Calculated properties

compound	space group	system	theory	remark	surface energy γ [J/m2]
Cd2SSe	P4/mmm	(110) surface, 13.8 Å film	PET-MAD-S 1.6 (machine-learned potential)	-	0.31
layered hexagonal AlN	P6$_{3}$/mmc, #194	(10$\bar{1}$0) surface plane, 14.3 Å thin film	PBE	-	1.84
D03 W$_{3}$Ta	-	(110) surface plane, 6.7 Å thin film	PBE	doubtful: it includes the strain energy of another functional's geometry	3.27
SnPb$_{4}$SeTe$_{4}$	Imm2, #44	(100) surface plane, 6.9 Å thin film	CHGNet 0.3.0 (machine-learned potential)	-	0.19
ordered Ta$_{0.5}$Nb$_{0.5}$C	P$\bar{6}$m2, #187	(11$\bar{2}$0) surface plane, 3.7 Å thin film	RPBE	doubtful: it includes the strain energy of another functional's geometry	1.92
MoFeSi$_{2}$	P2$_{1}$, #4	(001) surface plane, 9.4 Å thin film	r2SCAN	doubtful: it includes the strain energy of another functional's geometry	2.27
L10 GaMn	-	(110) surface plane, 11.3 Å thin film	LDA	doubtful: it includes the strain energy of another functional's geometry	1.81
GeNiSi	F$\bar{4}$3m, #216	(110) surface plane, 3.9 Å thin film	PET-OMat-S (machine-learned potential)	-	0.96